Computed values

SrAg2SiSe4 in #23, p-type carriers / HSE06 + spin-orbit coupling / Seebeck coefficient at 900 K and a carrier concentration of 1e+18 cm⁻³ 500 μV/K / Seebeck coefficient at 900 K and a carrier concentration of 1e+19 cm⁻³ 308 μV/K / Seebeck coefficient at 900 K and a carrier concentration of 1e+20 cm⁻³ 134 μV/K
Ag3Sc(PO4)2 in #12, n-type conduction / HSE06 + spin-orbit coupling / Seebeck coefficient at 900 K and a carrier concentration of 1e+18 cm⁻³ -578 μV/K / Seebeck coefficient at 900 K and a carrier concentration of 1e+19 cm⁻³ -381 μV/K / Seebeck coefficient at 900 K and a carrier concentration of 1e+20 cm⁻³ -193 μV/K / Seebeck coefficient at 900 K and a carrier concentration of 1e+21 cm⁻³ -59 μV/K
SrHf(BO3)2 in R-3, holes / HSE06 + spin-orbit coupling / Seebeck coefficient at 900 K and a carrier concentration of 1e+18 cm⁻³ 821 μV/K / Seebeck coefficient at 900 K and a carrier concentration of 1e+19 cm⁻³ 622 μV/K / Seebeck coefficient at 900 K and a carrier concentration of 1e+20 cm⁻³ 424 μV/K / Seebeck coefficient at 900 K and a carrier concentration of 1e+21 cm⁻³ 228 μV/K
P4ON6 in Pnnm, electrons / r2SCAN + spin-orbit coupling / Seebeck coefficient at 900 K and a carrier concentration of 1e+18 cm⁻³ -692 μV/K / Seebeck coefficient at 900 K and a carrier concentration of 1e+19 cm⁻³ -494 μV/K / Seebeck coefficient at 900 K and a carrier concentration of 1e+20 cm⁻³ -297 μV/K / Seebeck coefficient at 900 K and a carrier concentration of 1e+21 cm⁻³ -120 μV/K
AgCuIn2Te2Se2 in #5, n-type conduction / HSE06 + spin-orbit coupling / Seebeck coefficient at 900 K and a carrier concentration of 1e+18 cm⁻³ -318 μV/K / Seebeck coefficient at 900 K and a carrier concentration of 1e+19 cm⁻³ -163 μV/K / Seebeck coefficient at 900 K and a carrier concentration of 1e+20 cm⁻³ -74 μV/K
Na3As-type sodium antimonide, n-type conduction / HSE06 + spin-orbit coupling / Seebeck coefficient at 900 K and a carrier concentration of 1e+18 cm⁻³ -360 μV/K / Seebeck coefficient at 900 K and a carrier concentration of 1e+19 cm⁻³ -182 μV/K / Seebeck coefficient at 900 K and a carrier concentration of 1e+20 cm⁻³ -71 μV/K
Ca4GeN4 in #14, p-type carriers / r2SCAN + spin-orbit coupling / Seebeck coefficient at 900 K and a carrier concentration of 1e+18 cm⁻³ 823 μV/K / Seebeck coefficient at 900 K and a carrier concentration of 1e+19 cm⁻³ 625 μV/K / Seebeck coefficient at 900 K and a carrier concentration of 1e+20 cm⁻³ 427 μV/K / Seebeck coefficient at 900 K and a carrier concentration of 1e+21 cm⁻³ 232 μV/K
barium magnesium copper phosphide Ba3Mg2Cu2P4 in #164, p-type carriers / HSE06 + spin-orbit coupling / Seebeck coefficient at 900 K and a carrier concentration of 1e+18 cm⁻³ 260 μV/K / Seebeck coefficient at 900 K and a carrier concentration of 1e+19 cm⁻³ 363 μV/K / Seebeck coefficient at 900 K and a carrier concentration of 1e+20 cm⁻³ 184 μV/K / Seebeck coefficient at 900 K and a carrier concentration of 1e+21 cm⁻³ 67 μV/K